Computed values

Q: What does HSE06 on r2SCAN geometries give for an O atom (bonded to 3 Ga; 3.11 Å from the defect) at an O vacancy holding one H (charge +1; as H on metal; the missing O was bonded to 3 Ga; nearest metals Ga at 1.9 Å, Ga at 2.2 Å, Ga at 2.6 Å, Ga at 2.7 Å and Ga at 2.9 Å) in Ga₂O₃ (amorphous) (remark: such values missed their lab check; a learned potential made the glass)?
A: The ¹⁷O quadrupolar coupling constant C_Q is 5.39 MHz.